Calculated properties

DFT-r2SCAN predicts that cubic Ga$_{3}$RhSc in Pm$\bar{3}$m, #221 has an imaginary part of the interband dielectric function at 0.5 eV of 83, an imaginary part of the interband dielectric function at 0.75 eV of 37, an imaginary part of the interband dielectric function at 1 eV of 26, an imaginary part of the interband dielectric function at 1.25 eV of 24, an imaginary part of the interband dielectric function at 1.5 eV of 23 and an imaginary part of the interband dielectric function at 2 eV of 22.